Calculated properties

kawazulite (Bi<sub>2</sub>Te<sub>2</sub>Se), substitutional Ir on the Bi site, 1 of 14 replaced by DFT-HSE06 -> theoretical largest energy gap near the Fermi level 0.769 eV, theoretical HOMO-LUMO gap 0.769 eV; vs measured: Bi2Te2Se (R-3m): band gap 0.3 eV (n-type)
La2NiPtO6 (C2/m) by r2SCANh (remark: not the ground state) -> theoretical largest energy gap near the Fermi level 2.951 eV, theoretical HOMO-LUMO gap 2.951 eV, maximum site-projected spin moment 1.696 μ_B